## MoCoSi (molybdenum cobalt silicide) (P-62m), +1.5% [11-20] uniaxial strain, lateral dimensions fixed
WC results
computed bandgap energy: 0.00 eV